CuIn2GeO6 [P-6m2], -2.4% biaxial strain in the (0001) plane / CHGNet 0.3.0 (machine-learned potential) / mean atomic volume 12.0 Å³/atom
trigonal Cu2CdSnO4 [P-3m1, trigonal] / DFT-r2SCAN (remark: doubtful: it includes the strain energy of another functional's geometry) / enthalpy of formation -0.88 eV/atom
AgTlSe2 [P3m1] / DFT-PBEsol (remark: doubtful: the k-mesh, or the interpolation on it, may be too coarse) / density of states within about 0.2 eV of the Fermi energy 0.270 states/eV per atom / average vF 2.617 10⁵ m/s
monoclinic MgScTe2I [P2/m, monoclinic] / PET-OMAD-S (machine-learned potential) / enthalpy of formation -0.87 eV/atom